Task: estimate the GGA-PBEsol result for ClFRb (100) (I4/mmm) (7.9-Å-thick slab).
Answer: E_vac − E_CBM 3.09 eV

Task: estimate the GGA-PBEsol result for the (10-10) surface of Ti3W3Al2 (R32) (6.1 Å film).
Answer: density of states within about 0.2 eV of the Fermi energy 0.928 states/eV per atom

Q: What does GGA-PBEsol give for LiMgPtSb (110) (F-43m) (6.9-Å-thick slab)?
A: The density of states within about 0.2 eV of the Fermi energy is 0.253 states/eV per atom.

Q: What does r²SCAN give for O at the C position (site 3 of 4) in 8H-CSi (3.12% O-doped)?
A: The total spin magnetic moment of the cell is 0.000 Bohr magnetons and the maximum spin magnetic moment on a single atom is 0.000 Bohr magnetons.

Task: estimate the HSE result for Hf5N2Zr2 (010) (C2/m) (6.6-Å-thick slab) (remark: doubtful: it includes the strain energy of another functional's geometry).
Answer: surface energy per unit area 1.70 J/m^2

Task: estimate the GGA-PBEsol result for a (0001) film of Ca4Pt2Pd (about 8 Å thick (on the ordered crystal's own axes), with Sr for the outermost Ca) (remark: doubtful).
Answer: work function Φ 2.34 eV

Task: estimate the PET-OMat-S (machine-learned potential) result for Al3Cu2GaLa2Pt8 (Pm).
Answer: incompressibility 130 GPa

Q: What does PBEsol+DMFT give for CuHgO2 (010) (C2/m) (4.5-Å-thick slab)?
A: The highest long-lived on-site d-electron moment in the paramagnetic (PM) phase is 0.027 Bohr magnetons, the largest instantaneous d-shell moment m_inst is 0.839 Bohr magnetons and the quasiparticle mass enhancement 1/Z is 1.008.

Task: estimate the GGA-PBEsol result for AuGaTe3 (001) (P-1) (12.5-Å-thick slab) (remark: doubtful).
Answer: work function Φ 4.94 eV

Q: What does LDA give for Ba3CaO4 (Pm-3m)?
A: The incompressibility is 91 GPa.

Task: estimate the GGA-PBEsol result for Ga5P4Sb (010) (Cm) (5.9-Å-thick slab).
Answer: ionization potential (IP) 5.19 eV

Task: estimate the GGA-PBEsol result for IrO3 (11-20) (R-3c) (9.6-Å-thick slab).
Answer: density of states within about 0.2 eV of the Fermi energy 0.541 states/eV per atom

Q: What does r²SCAN give for HfP2Ti3 (100) (I4mm) (3.6-Å-thick slab)?
A: The surface energy per unit area is 2.10 J/m^2.

Q: What does HSE give for a (10-10) film of AlCo3Sc2 (thickness: approx. 9 Å, indexing: ordered cell, substitution: Ni for outermost Co)?
A: The computed band gap is 0.00 eV.

Q: What does HSE give for NiPt (11-20) (P3m1) (5.3-Å-thick slab)?
A: The net spin moment is 0.73 μ_B/atom.

Task: estimate the r2SCAN+rVV10 result for BaLa2Mn2O7 (I4/mmm).
Answer: density of states within about 0.4 eV of the Fermi energy 0.086 states/eV per atom, spin polarisation near the Fermi level 99.66 % and maximum spin magnetic moment on a single atom 3.537 Bohr magnetons